[rev-vdW-DF2] H-passivated Si(111) surface with one H bonded to each top-layer Si, band of the skeletal bend at Mo bonded to Cl, two O and Si (mixed with the motion of the slab's own bonds; Mo-Cl stretch of Cl bonded to Mo; one mode per cell) at the reacting site after the step Si-H* + MoO2Cl2 → Si-MoO2Cl* + HCl, in-plane cell area of 1.2 nm² (remark: the product may have lower forms; less sure, as it couples to atoms that were held): harmonic wavenumber = 308 cm-1
[PBEsol at r2SCAN's lattice] ferroelectric orthorhombic hafnium oxide, F–N defect pair (F(O)–N(O)), charge +2, at a 3-fold site of O, C1 symmetry, local vibrational mode: the only one (remark: its lab check passed, but had no case like this; may lie within the host's longitudinal optical band): harmonic wavenumber = 798 cm-1
[rev-vdW-DF2] low-cristobalite SiO2(101) (single-silanol coverage: 4.9 nm⁻²), band of the bend of OH bonded to Si (mixed with the Si-O stretch of OH bonded to Si; the lower in wavenumber of 2 such; 3 modes per cell) at the reacting site before the step O-H* + Si(nPr)Cl3 → O-SiCl3* + C3H8, in-plane cell area of 1.6 nm² (remark: such values missed their lab check in r2SCAN+rVV10): harmonic wavenumber (intensity-weighted mean) = 899 cm-1
[r2SCAN+rVV10] β-Si3N4(0001) functionalized with NH2 at 6.0/nm² and NH at 6.0/nm², band of the symmetric C-H stretch of CH3 bonded to C (mixed with the symmetric C-H stretch of CH2 bonded to two C; one mode per cell) at the reacting site after the step N-H* + Si(nPr)Cl3 → N-Si(nPr)Cl2* + HCl, in-plane cell area of 1.5 nm² (remark: such values missed their lab check in r2SCAN+rVV10; the product may have lower forms): harmonic wavenumber = 3011 cm-1, anharmonic wavenumber (Morse estimate) = 2882 cm-1, harmonic wavenumber with D in place of H = 2163 cm-1
[r2SCAN+rVV10] clean Ru(0001) surface, band of the C-H stretch of CH3 bonded to N (the 4th highest in wavenumber of 5 such; 2 modes per cell) at the reacting site after the step Hf(NMe2)4 → Hf(NMe2)3* + NMe2*, in-plane cell area of 1.0 nm² (remark: such values missed their lab check in r2SCAN+rVV10; the product may have lower forms): harmonic wavenumber (intensity-weighted mean) = 2832 cm-1, anharmonic wavenumber (Morse estimate) = 2693 cm-1, harmonic wavenumber with D in place of H = 2046 cm-1
[r2SCAN+rVV10] H-saturated Ge(100)-2×1 (two H per dimer, one on each Ge), band of the Hf-N stretch of N bonded to two C and Hf (mixed with the rock of CH3 bonded to N; the lower in wavenumber of 2 such; one mode per cell) at the reacting site after the step Ge-H* + Hf(NEtMe)4 → Ge-Hf(NEtMe)3* + HNEtMe, in-plane cell area of 1.3 nm² (remark: the product may have lower forms): harmonic wavenumber = 512 cm-1, harmonic wavenumber with D in place of H = 461 cm-1
[hybrid DFT (HSE06)] 2H-tungsten diselenide, H–H defect pair (H(i)–H(i)), 2H polytype, at the measured lattice, charge 0, Ci but nearly C2h symmetry, local vibrational mode: the 2nd highest of 5, mainly a rattling of the whole H2 molecule: harmonic wavenumber = 710 cm-1
[ωB97X-D3(BJ)] gaseous Co(NO)⁺, doublet, cation of: nitrosylcobalt: harmonic wavenumber (mode 1 of 4 in ascending order) = 111 cm-1, harmonic wavenumber (mode 2 of 4 in ascending order) = 250 cm-1, harmonic wavenumber (mode 3 of 4 in ascending order) = 372 cm-1, harmonic wavenumber (mode 4 of 4 in ascending order) = 2083 cm-1
[PBEsol at r2SCAN's lattice] zinc-blende gallium arsenide, Si–H defect pair (Si(As)–H(i)), charge 0, nearly C3v symmetry, local vibrational mode: the highest of 6, mainly a stretch of Si-H (remark: rough, as the stretch pulls hard on its neighbours): harmonic wavenumber (64-site cell, one k-point) = 2016 cm-1
[HSE06 at r2SCAN's lattice] sapphire (alumina), Mg–H defect pair (Mg(Al)–H(i)), charge 0, C1 symmetry, local vibrational mode: the highest of 3, mainly a stretch of O-H (remark: rough, as the stretch pulls hard on its neighbours): harmonic wavenumber = 3191 cm-1
[RPBE at r2SCAN's lattice] 4H-SiC in P63mc, N on C's site next to interstitial N, 4H polytype, charge 0, Cs symmetry, local vibrational mode: the 3rd highest of 5: harmonic wavenumber = 1002 cm-1
[r2SCAN+rVV10] saturated AlN(10-10) with one Al–NH2 bond per topmost Al and one N–H bond per topmost N, band of the umbrella of CH3 bonded to N (3 modes per cell) at the reacting site after the step N-H* + Hf(NEtMe)4 → N-Hf(NEtMe)3* + HNEtMe, in-plane cell area of 0.9 nm² (remark: noisy force constants; the product may have lower forms): harmonic wavenumber (intensity-weighted mean) = 1431 cm-1
[PBEsol at r2SCAN's lattice] InGaZnO4 in P2/m, Si on Ga's site next to interstitial O, Ga and Zn ordered in rows, charge -1, C1 symmetry, local vibrational mode: the 2nd highest of 4 (remark: its lab check passed, but had no case like this): harmonic wavenumber = 875 cm-1